## Li2Mg2MnFe(PO4)4 (P1)
r²SCAN+U shifted to the HSE06 gap results
refractive index at 589 nm for light polarized at 24° to a: 1.71
refractive index for 589 nm light polarised at an angle of 8° to the b-axis: 1.74
refractive index (589 nm, 24° from c): 1.80

## AgMoCl4 (C2/c)
r²SCAN+U+rVV10 shifted to the HSE06 gap results
RI at 589 nm (almost normal to the bc plane): 2.00
refractive index (589 nm, 7° from c): 2.11
refractive index n for 589 nm light polarised nearly perpendicular to (010): 2.11